DFT results

## Ru(cyclo[C(CH2)CHCHCHCH])(MeCp) adsorbed on Ru(0001)
r²SCAN+rVV10//rev-vdW-DF2 results
remark: the same calculation in rev-vdW-DF2 missed its lab check
formation energy (reference species: Ru(s), CH₄(g), H₂(g)): 11.40 eV